DFT (r2SCAN) gives oxygen vacancy (V_O) close to the interface between amorphous HfO$_{2}$ and amorphous InGaZnO$_{4}$ (0.8 Å into the amorphous InGaZnO4 from interface 1, total charge +2, reaction: H in the O vacancy + H on a nearby anion → the vacancy + H2) (remark: one path at one site in one model; only H's modes are counted; not checked against measurements) a forward-barrier shift from zero-point motion with hydrogen of -0.159 eV, a zero-point energy of the transition state minus that of the reactant state, with deuterium of -0.113 eV, a zero-point shift of the backward barrier, protium of -0.036 eV, a ZPE correction to the reverse activation energy (D) of -0.026 eV, a zero-point energy of the products minus that of the reactants, with hydrogen of -0.123 eV and a ΔZPE of reaction for D of -0.087 eV.